r²SCAN predicts that the (0001) surface plane of Al4 C4 Zr1 (P$\bar{3}$m1) has a vacuum work function of 4.13 eV.